First-principles data

1. Zn2Cd2S3Se (space group Pmm2, orthorhombic): DFT-PBEsol minimum optical phonon frequency ω_min at the Γ point (imaginary modes negative) 48.60 cm^-1, strong optical absorption onset E_onset at 10 μm⁻¹ 2.845 eV, reflectivity R(λ = 589 nm) 22.68 %, optical constant n at 589 nm 2.801, k (589 nm) 0.205, optical constant n at 193 nm 2.039
2. FePd3Au (space group Cmcm): DFT-PBEsol minimum optical phonon frequency ω_min at the Γ point (imaginary modes negative) 78.16 cm^-1
3. Mn2RuIn (space group F-43m): MACE-MPA-0 (machine-learned potential) minimum optical phonon frequency ω_min at the Γ point (imaginary modes negative) 148.6 cm^-1
4. SrPdCl6 (space group R-3, rhombohedral): DFT-PBEsol minimum optical phonon frequency ω_min at the Γ point (imaginary modes negative) 74.40 cm^-1
5. CdHgSTe (space group P3m1, trigonal): DFT-PBEsol minimum optical phonon frequency ω_min at the Γ point (imaginary modes negative) 23.76 cm^-1
6. CdHg5S2Te4 (space group P3m1): DFT-PBEsol minimum optical phonon frequency ω_min at the Γ point (imaginary modes negative) 15.05 cm^-1
7. FePdNi6 (space group P4/mmm, tetragonal): PET-OMat-S (machine-learned potential) minimum optical phonon frequency ω_min at the Γ point (imaginary modes negative) 135.0 cm^-1
8. SrMoSe3 (space group Pm-3m, cubic): hybrid DFT (HSE06) minimum optical phonon frequency ω_min at the Γ point (imaginary modes negative) -63.27 cm^-1